Simulation summary

RbCl2 (I4/mmm)
functional: SevenNet-l3i5+D3(BJ) (machine-learned potential)
energy of formation: -1.46 eV/atom